{"compound": "Al4P3N", "system": "sheet", "method": "SevenNet-0 (machine-learned potential)", "remark": "doubtful: the cell and its end members may not have kept one structure", "mixing energy relative to isostructural AlN and AlP sheets [meV per atom]": 102.9}